{"formula": "free pair of neutral carbon and molybdenum atoms", "case": "lowest electronic state found, relative to the separate atoms", "xc": "scalar-relativistic MP2", "remark": "not checked against measurements", "interaction energy at a separation of 1.5 Å [eV]": -4.567}
{"formula": "an isolated pair of neutral Rb and Sr atoms", "case": "lowest electronic state found, relative to the separate atoms", "xc": "scalar-relativistic CCSD(T)", "remark": "not checked against measurements", "interaction energy at a separation of 0.3 Å [eV]": 8923.5, "interaction energy at a separation of 0.35 Å [eV]": 5993.9, "interaction energy at a separation of 0.5 Å [eV]": 2239.9, "interaction energy at a separation of 0.6 Å [eV]": 1204.3, "interaction energy at a separation of 0.7 Å [eV]": 709.3, "interaction energy at a separation of 0.8 Å [eV]": 451.5}
{"formula": "an isolated pair of neutral Ca and Ga atoms", "case": "lowest electronic state found, relative to the separate atoms", "xc": "scalar-relativistic r2SCAN", "remark": "not checked against measurements", "interaction energy at a separation of 1.8 Å [eV]": 4.590, "interaction energy at a separation of 2 Å [eV]": 1.808, "interaction energy at a separation of 2.2 Å [eV]": 0.314, "interaction energy at a separation of 2.4 Å [eV]": -0.412, "interaction energy at a separation of 2.6 Å [eV]": -0.677}
{"formula": "free pair of neutral helium and strontium atoms", "case": "lowest electronic state found, relative to the separate atoms", "xc": "scalar-relativistic LDA", "remark": "not checked against measurements", "interaction energy at a separation of 3.5 Å [eV]": 0.031, "interaction energy at a separation of 3.75 Å [eV]": 0.012}